At the DFT-r2SCAN level, NaGa3(N3)N3 (space group Pmn21, #31) shows an atomic volume of 12.0 Å³/atom.

At the DFT-r2SCAN level, Ba2LaPN4 (space group P21/m, #11) shows an atomic volume of 18.9 Å³/atom.

At the DFT-r2SCAN level, La2BiV3O12 (space group C2/c, #15) shows an atomic volume of 13.2 Å³/atom.

At the DFT-r2SCAN level, Pd25Ge9 (space group P-3, #147) shows an atomic volume of 14.9 Å³/atom.

At the DFT-r2SCAN level, CaHg2O2 (space group R-3m, #166) shows an atomic volume of 19.6 Å³/atom.

According to DFT-HSE06, YP3N6 (space group Fdd2, #43) has an atomic volume of 12.5 Å³/atom.

At the r²SCAN+D4 level, Mo2CF2 (space group P-3m1, #164) shows an atomic volume of 11.9 Å³/atom.

According to DFT-r2SCAN, MoRuP8 (space group P-31c, #163) (no spin) has an atomic volume of 15.1 Å³/atom.